r2SCAN+rVV10 predicts that a loss peak (mostly the O-H stretch of OH bonded to Sn; the higher in wavenumber of 2 such) in the infrared difference spectrum (after less before, reacting groups only, field normal to the surface, 20 cm-1 line width) of the step Sn-O-H* + HfCl4 → Sn-O-HfCl3* + HCl (earlier: SnCl4 binds at O-H and loses Cl as HCl, then H2O replaces the grafted group's Cl with OH, releasing HCl (three times)) on OH-terminated α-cristobalite SiO2(101) with 4.9 single Si-OH groups per nm² (lateral cell size 1.6 nm²) (remark: not checked against measurements; the product may have lower forms) has an integrated IR intensity of a single line as high as the loss peak, per cell of 30 km/mol.